Compound  Symmetry  Case  Theory  Remark  Result
elementary step Ni(PF3)* → Ni* + PF3* on the Al-terminated Ni2Al3(10-11) slab  -  -  r²SCAN+rVV10//rev-vdW-DF2  the same calculation in rev-vdW-DF2 missed its lab check; the barrier may be too low, as DFT didn't follow the whole path; an earlier saddle may be higher  forward barrier Ea,fwd, referenced to the adsorbed reactant 1.12 eV
GeSe2 (amorphous)  -  reaction Ge-Se + HF → Ge-F + H-Se of one molecule with one Ge-Se bond, mean value for 3 representative bonds  r²SCAN on r²SCAN+rVV10 geometries  barely checked against measurements; a learned potential made the glass; probably about 0.2 eV too low, to judge by coupled cluster on molecules; a higher saddle may lie on the way; at some sites it includes a lasting rearrangement of the glass  relative TS energy ΔETS (w.r.t. the gas-phase reactant and guest-free glass) 1.09 eV
amorphous In-Ga oxide (In:Ga = 1:1)  -  O atom (bonded to 3 In and 1 Ga; 2.80 Å from the defect) at an O vacancy (charge 0; the missing O was bonded to 2 In and 2 Ga; nearest metals Ga at 1.3 Å, In at 1.9 Å, In at 2.2 Å, Ga at 2.6 Å and Ga at 3.6 Å)  HSE06 on r²SCAN geometries  such values missed their lab check; a learned potential made the glass; the sign means little, as η is near 1  nuclear quadrupole coupling constant C_Q of ¹⁷O 2.00 MHz
SiH3 on the Si-terminated tetragonal WSi2(112) surface at an initial W coverage of 18.5 atoms/nm²  -  1.24 nm² of surface per periodic cell  r²SCAN+rVV10//rev-vdW-DF2  the same calculation in rev-vdW-DF2 missed its lab check on clean surfaces; an adsorbed state may be short-lived; the layer is metastable  formation energy relative to SiH4(g) and H2(g) -3.22 eV
O vacancy with added N near the amorphous SiO2/amorphous InGaZnO4 interface  -  6.3 angstroms inside the InGaZnO4 (amorphous) from interface 2  HSE06  one site in one model; this method missed its lab check  isotropic part of the 14N hyperfine tensor at the atom with the largest spin, charge state 0 24.4 MHz
a single Nb adatom on θ-TaN(0001), with a full layer of NH in the places of the next N  -  unreacted with the surface  RPBE  the same calculation in r2SCAN+rVV10 missed its lab check; rests on an intact structure that is metastable against reacting with the surface; an idealized termination  atomic binding energy to the surface, referenced to the atom in vacuum (positive if bound) 4.41 eV
Ge-O bond breaking by HCl(aq) in SiGe modeled as a Ge(SiH3)3-OH cluster  -  1 M pre-complexed etchant, +3 explicit H2O, associative route  r²SCAN-D4/SMD//B3LYP-D4  this method missed its lab check  G_rel of the reactant complex (RC) at 25 °C, with the infinitely separated reactants set to zero 11.9 kJ/mol; activation free energy from the separated reactants to the first transition state (Ge–Cl bond formation) at 25 °C 32.9 kJ/mol; ΔGIM relative to the sum of the isolated reactants (adduct intermediate, T = 25 °C) -5.2 kJ/mol; Gibbs free energy change from the separated reactants to the product complex at 25 °C -9.2 kJ/mol
splitting of surface-bound AlCl3 into adsorbed AlCl2 and one chlorine adatom on the aluminum-terminated (110) face of Al3Ti precovered with 17.9 titanium atoms per square nanometer  -  1.4 nm² of surface per periodic cell  rev-vdW-DF2  this method missed its lab check on clean surfaces' barriers; the surface itself rearranges; the program warned about an electronic state; an adsorbed state may be short-lived; it may split as it lands  forward barrier Ea,fwd, referenced to the adsorbed reactant 0.08 eV
Ge–O rupture in Ge(GeH3)3–OGeH3 by HF in aqueous medium (cluster model, native GeOx)  -  1 M etchant, 3 more waters treated explicitly, associative channel  r²SCAN-D4/SMD//B3LYP-D4  this method missed its lab check; rough, as its top isn't a saddle  ΔG‡(25 °C, largest rise from reactants or any earlier minimum) 76.9 kJ/mol; log10 of the reaction rate per bond in 1/s from the Eyring equation at 25 °C with 1 M etchant -0.7
amorphous Al2O3/amorphous SiO2 heterostructure  -  Al atom (bonded to 1 H at 1.63 Å and 3 O at 1.71 to 1.74 Å; bonded to the added H; 2.3 Å into the amorphous Al2O3 from the interface) at an O vacancy with added 2 H (charge 0; 2.2 Å into the amorphous Al2O3 from the interface) in a stack  HSE06 ΔSCF  atoms' shifts narrowly missed their lab check; one small model of the interface; the frozen core made Al's shifts 12% off in test molecules  ΔBE (Al 2p, same atom, with defect minus without) 0.13 eV
SiH2I2 adsorbed on bare MgO(100)  -  coverage 0.71 per nm², intact  rev-vdW-DF2//r²SCAN+rVV10  not checked against measurements  adsorption energy E_ads (negative = exothermic) -1.14 eV
zincblende aluminum arsenide  F-43m  Si atom occupying an Al lattice site next to a C atom occupying an As lattice site, charge 0, C3v symmetry, local vibrational mode: the highest of 5 found about its light atoms, mainly a stretch of Si-C  r²SCAN  further local modes may be missing  fraction of the mode's kinetic energy localized on the defect's C atom 0.82; fraction of the mode's kinetic energy localized on the defect's Si atom 0.15; angle of the mode eigenvector to a ⟨111⟩ axis at the defect's carbon atom 0 °